Computed values

- Ag1 Sc3 Zn2 in P-3m1: r2SCAN density 5.424 g/cc, mean nearest-neighbour (NN) spacing 2.890 Å, lattice parameter along the a axis 4.759 Å, lattice parameter c 5.829 Å, avg. NN distance at the Ag site (8 neighbors) 2.923 Å
- B6 Hf2 Ta1 in P6/mmm: r2SCAN density 11.60 g/cc, mean nearest-neighbour (NN) spacing 2.021 Å, lattice parameter along the a axis 5.399 Å, lattice parameter c 3.417 Å, avg. NN distance at the Ta site (12 neighbors) 2.475 Å
- Au2MgSiSeTe3 in P1: PBEsol density 6.748 g/cc, mean nearest-neighbour (NN) spacing 2.517 Å, lattice parameter along the a axis 6.721 Å, lattice parameter b 7.117 Å, lattice parameter c 9.443 Å, mean first-shell distance at the Mg site 2.788 Å
- C1 Mg1 Mn2 in R3m: r2SCAN density 4.836 g/cc, mean nearest-neighbour (NN) spacing 2.206 Å, lattice parameter along the a axis 2.930 Å, lattice parameter c 20.25 Å, avg. NN distance at the Mn site (3 neighbors) 1.984 Å
- Al2 Co3 Ta1 in P4/mmm: r2SCAN density 9.412 g/cc, mean nearest-neighbour (NN) spacing 2.475 Å, lattice parameter along the a axis 2.785 Å, lattice parameter c 9.367 Å, avg. NN distance at the Ta site (12 neighbors) 2.708 Å
- Co6 Mn5 Pd1 in Cmmm: r2SCAN density 8.343 g/cc, mean nearest-neighbour (NN) spacing 2.493 Å, lattice parameter along the a axis 4.099 Å, lattice parameter b 12.31 Å, lattice parameter c 5.795 Å, avg. NN distance at the Pd site (8 neighbors) 2.516 Å
- S1 Se1 Sn6 Te4 in Cm: HSE06 density 5.990 g/cc, mean nearest-neighbour (NN) spacing 2.927 Å, lattice parameter along the a axis 19.54 Å, lattice parameter b 4.375 Å, lattice parameter c 8.988 Å, cell angle beta (conventional cell) 105.8 degrees
- Ni5 Si1 in Pmmn, alternating spin-up and spin-down (100) planes: PBEsol density 8.597 g/cc, mean nearest-neighbour (NN) spacing 2.420 Å
- ordered Hf0.5Zr0.5TiPd in I4/mmm, I4/mmm configuration, 80% heteroatomic pairs: r2SCAN density 8.985 g/cc, mean nearest-neighbour (NN) spacing 2.811 Å, lattice parameter along the a axis 4.503 Å, lattice parameter c 21.08 Å
- Ba1 Cd1 In1 in C2/m: r2SCAN density 6.209 g/cc, mean nearest-neighbour (NN) spacing 3.166 Å, lattice parameter along the a axis 12.04 Å, lattice parameter b 5.230 Å, lattice parameter c 8.566 Å, cell angle beta (conventional cell) 133.7 degrees
- Fe5 Mn1 Pd4 in Cmmm: PBEsol density 9.674 g/cc, mean nearest-neighbour (NN) spacing 2.621 Å, lattice parameter along the a axis 3.672 Å, lattice parameter b 18.86 Å, lattice parameter c 3.768 Å, avg. NN distance at the Mn site (12 neighbors) 2.633 Å
- Mg1 Pb1 S1 Se1 in R3m, R3m configuration, 25% heteroatomic pairs: HSE06 density 6.111 g/cc, mean nearest-neighbour (NN) spacing 2.804 Å, lattice parameter along the a axis 4.004 Å, lattice parameter c 80.45 Å
- Ba1 Cu1 H1 O1 in P4/nmm: r2SCAN density 6.356 g/cc, mean nearest-neighbour (NN) spacing 2.174 Å, lattice parameter along the a axis 3.784 Å, lattice parameter c 7.949 Å, avg. NN distance at the Cu site (5 neighbors) 1.991 Å
- ordered Mg0.25Hg0.75S0.75Te0.25 in P3m1: r2SCAN density 6.423 g/cc, mean nearest-neighbour (NN) spacing 2.572 Å, lattice parameter along the a axis 4.267 Å, lattice parameter c 27.87 Å, avg. NN distance at the Hg site (4 neighbors) 2.642 Å
- Ge10H16O5 in P1, at 2 GPa: HSE06+D3 density 3.407 g/cc, mean nearest-neighbour (NN) spacing 1.530 Å, mean first-shell distance at the Ge site 1.646 Å
- NbCo2 in C2/m: PBEsol density 9.453 g/cc, mean nearest-neighbour (NN) spacing 2.503 Å, lattice parameter along the a axis 8.047 Å, lattice parameter b 3.721 Å, lattice parameter c 5.110 Å, cell angle beta (conventional cell) 104.6 degrees